We ran r2SCAN on AuInGa [P4/nmm] (remark: metallic, and in good metals electrons carry most of the heat) and found that its bulk over shear modulus is 3.42, its longitudinal sound speed is 3.28 km/s, its transverse sound speed is 1.51 km/s, its mean sound speed is 1.70 km/s, its Debye temperature is 182 K and its minimum lattice thermal conductivity is 0.46 W/(m K). When Ga2Pd2ScY [No. 164] is calculated with r2SCAN (remark: metallic, and in good metals electrons carry most of the heat), the bulk over shear modulus is 2.63, the longitudinal sound speed is 4.61 km/s, the transverse sound speed is 2.32 km/s, the mean sound speed is 2.60 km/s, the Debye temperature is 292 K and the minimum lattice thermal conductivity is 0.73 W/(m K). When IrPSe [No. 198] is calculated with r2SCAN, the bulk over shear modulus is 1.50, the longitudinal sound speed is 5.91 km/s, the transverse sound speed is 3.51 km/s, the mean sound speed is 3.89 km/s, the Debye temperature is 454 K and the minimum lattice thermal conductivity is 1.1 W/(m K). We ran r2SCAN on Ba2Sr7 [P-31m] (remark: metallic, and in good metals electrons carry most of the heat) and found that its bulk over shear modulus is 1.75, its longitudinal sound speed is 2.60 km/s, its transverse sound speed is 1.48 km/s, its mean sound speed is 1.65 km/s, its Debye temperature is 126 K and its minimum lattice thermal conductivity is 0.20 W/(m K). We ran r2SCAN on Mg8RuSn2 [Immm] (remark: metallic, and in good metals electrons carry most of the heat) and found that its bulk over shear modulus is 1.97, its longitudinal sound speed is 4.65 km/s, its transverse sound speed is 2.56 km/s, its mean sound speed is 2.85 km/s, its Debye temperature is 306 K and its minimum lattice thermal conductivity is 0.71 W/(m K). When GaLa8Sb5 [No. 82] is calculated with r²SCAN+rVV10 (remark: metallic, and in good metals electrons carry most of the heat), the bulk over shear modulus is 2.04, the longitudinal sound speed is 3.75 km/s, the transverse sound speed is 2.04 km/s, the mean sound speed is 2.27 km/s, the Debye temperature is 213 K and the minimum lattice thermal conductivity is 0.43 W/(m K). We ran r2SCAN on AuGaV [No. 129] (remark: metallic, and in good metals electrons carry most of the heat) and found that its bulk over shear modulus is 3.12, its longitudinal sound speed is 3.80 km/s, its transverse sound speed is 1.80 km/s, its mean sound speed is 2.03 km/s, its Debye temperature is 242 K and its minimum lattice thermal conductivity is 0.66 W/(m K). When Ag2Mn3O8Se2Sr4 [No. 139] is calculated with r2SCAN (remark: metallic, and in good metals electrons carry most of the heat), the bulk over shear modulus is 1.95, the longitudinal sound speed is 5.40 km/s, the transverse sound speed is 2.98 km/s, the mean sound speed is 3.32 km/s, the Debye temperature is 403 K and the minimum lattice thermal conductivity is 1.1 W/(m K). When Ca3Mg5Ag [P-62m] is calculated with r2SCAN (remark: metallic, and in good metals electrons carry most of the heat), the bulk over shear modulus is 2.46, the longitudinal sound speed is 4.61 km/s, the transverse sound speed is 2.37 km/s, the mean sound speed is 2.65 km/s, the Debye temperature is 260 K and the minimum lattice thermal conductivity is 0.57 W/(m K). We ran r2SCAN on Au4Ca5Pt [No. 123] (remark: metallic, and in good metals electrons carry most of the heat) and found that its bulk over shear modulus is 2.34, its longitudinal sound speed is 3.29 km/s, its transverse sound speed is 1.72 km/s, its mean sound speed is 1.92 km/s, its Debye temperature is 201 K and its minimum lattice thermal conductivity is 0.46 W/(m K). We ran r²SCAN+rVV10 on GeKSe4Sm [No. 4] and found that its bulk over shear modulus is 1.71, its longitudinal sound speed is 3.08 km/s, its transverse sound speed is 1.77 km/s, its mean sound speed is 1.97 km/s, its Debye temperature is 191 K and its minimum lattice thermal conductivity is 0.39 W/(m K). When Ga2Mg2Zn3 [No. 12] is calculated with r2SCAN (remark: metallic, and in good metals electrons carry most of the heat), the bulk over shear modulus is 2.61, the longitudinal sound speed is 4.31 km/s, the transverse sound speed is 2.17 km/s, the mean sound speed is 2.44 km/s, the Debye temperature is 280 K and the minimum lattice thermal conductivity is 0.72 W/(m K). We ran r²SCAN+U on pyrochlore Ce2O7Zr2 and found that its bulk over shear modulus is 2.10, its longitudinal sound speed is 6.73 km/s, its transverse sound speed is 3.64 km/s, its mean sound speed is 4.06 km/s, its Debye temperature is 500 K and its minimum lattice thermal conductivity is 1.3 W/(m K). We ran r²SCAN+U on Bi4Fe3MnO12 [No. 1] and found that its bulk over shear modulus is 2.31, its longitudinal sound speed is 4.49 km/s, its transverse sound speed is 2.35 km/s, its mean sound speed is 2.63 km/s, its Debye temperature is 337 K and its minimum lattice thermal conductivity is 0.95 W/(m K). When PdPt8Y3 [No. 160] is calculated with r2SCAN (remark: metallic, and in good metals electrons carry most of the heat), the bulk over shear modulus is 2.44, the longitudinal sound speed is 4.27 km/s, the transverse sound speed is 2.20 km/s, the mean sound speed is 2.46 km/s, the Debye temperature is 279 K and the minimum lattice thermal conductivity is 0.70 W/(m K). When Hf3S4 [No. 65] is calculated with r2SCAN (remark: metallic, and in good metals electrons carry most of the heat), the bulk over shear modulus is 2.08, the longitudinal sound speed is 4.71 km/s, the transverse sound speed is 2.55 km/s, the mean sound speed is 2.85 km/s, the Debye temperature is 318 K and the minimum lattice thermal conductivity is 0.77 W/(m K). When HfIn2Zr [No. 123] is calculated with r2SCAN (remark: metallic, and in good metals electrons carry most of the heat), the bulk over shear modulus is 1.81, the longitudinal sound speed is 4.33 km/s, the transverse sound speed is 2.44 km/s, the mean sound speed is 2.72 km/s, the Debye temperature is 290 K and the minimum lattice thermal conductivity is 0.66 W/(m K). When Cu2Ga2La [No. 139] is calculated with r2SCAN (remark: metallic, and in good metals electrons carry most of the heat), the bulk over shear modulus is 2.40, the longitudinal sound speed is 4.38 km/s, the transverse sound speed is 2.27 km/s, the mean sound speed is 2.54 km/s, the Debye temperature is 287 K and the minimum lattice thermal conductivity is 0.71 W/(m K). When Cu2LaZn [No. 194] is calculated with r2SCAN (remark: metallic, and in good metals electrons carry most of the heat), the bulk over shear modulus is 2.58, the longitudinal sound speed is 4.02 km/s, the transverse sound speed is 2.03 km/s, the mean sound speed is 2.28 km/s, the Debye temperature is 253 K and the minimum lattice thermal conductivity is 0.63 W/(m K). When Fe2Se3Te [No. 6] is calculated with r2SCAN, the bulk over shear modulus is 1.64, the longitudinal sound speed is 4.05 km/s, the transverse sound speed is 2.35 km/s, the mean sound speed is 2.60 km/s, the Debye temperature is 281 K and the minimum lattice thermal conductivity is 0.64 W/(m K). When C7H8ClN3O4 [No. 9] is calculated with r²SCAN+rVV10, the bulk over shear modulus is 2.33, the longitudinal sound speed is 3.75 km/s, the transverse sound speed is 1.96 km/s, the mean sound speed is 2.19 km/s, the Debye temperature is 304 K and the minimum lattice thermal conductivity is 0.92 W/(m K). We ran r²SCAN+U+rVV10 on NiRe2O8·4H2O [No. 2] and found that its bulk over shear modulus is 1.81, its longitudinal sound speed is 3.07 km/s, its transverse sound speed is 1.73 km/s, its mean sound speed is 1.93 km/s, its Debye temperature is 260 K and its minimum lattice thermal conductivity is 0.74 W/(m K). We ran r2SCAN on FeCo3Al2 [P4/mmm] (remark: metallic, and in good metals electrons carry most of the heat) and found that its bulk over shear modulus is 1.53, its longitudinal sound speed is 7.15 km/s, its transverse sound speed is 4.23 km/s, its mean sound speed is 4.68 km/s, its Debye temperature is 619 K and its minimum lattice thermal conductivity is 1.7 W/(m K). We ran r2SCAN on Ga2Mn2Sn [No. 12] (remark: metallic, and in good metals electrons carry most of the heat) and found that its bulk over shear modulus is 2.01, its longitudinal sound speed is 3.93 km/s, its transverse sound speed is 2.15 km/s, its mean sound speed is 2.39 km/s, its Debye temperature is 273 K and its minimum lattice thermal conductivity is 0.67 W/(m K).